Compound, System, Method, Remark, Anion vertical electron detachment energy (VEDE) [eV]
gaseous In(O)Me, name: methyloxoindium, B2GP-PLYP-D3(BJ)//ωB97X-D3(BJ), not checked against measurements; spin-contaminated, 1.99